DFT results

## thermal ALD of Rh on Rh(111) from Rh(Me-amd)(CO)2, then chd, doses: 10 Pa for 2 s then 100 Pa for 10 s, with 5 s purges, Me-amd: N,N'-dimethylacetamidinate, chd: 1,3-cyclohexadiene
a mean-field microkinetic model on RPBE//rev-vdW-DF2 (worse than guessing on published processes) results
remark: this model missed its lab check; the model has no sink for the precursor's carbon, so any that stays limits growth; near this end, may be a numerical spike; near this end, growth that counts as self-limited may still rise with the dose
bottom of the ALD process temperature window, scan of 50–400 °C: 150 °C